Computed values

* HCOOH* → CHOH* + O* on Mo(110) with 10.7 × 10¹⁴ O atoms/cm² present beforehand, in-plane cell area 1.12 nm²: rev-vdW-DF2 (remark: this method missed its lab check on clean surfaces' barriers; the layer has a lower arrangement that the search missed; the barrier may be far too high, as the path may not begin at the reactant's lowest pose; counts from the reactant's rearranged layer; the top may be too high, as its layer is in a higher form than the reactant's) ETS − E(separately adsorbed products) 2.16 eV, transition-state energy relative to that on the clean surface, both referenced to the gas phase 1.33 eV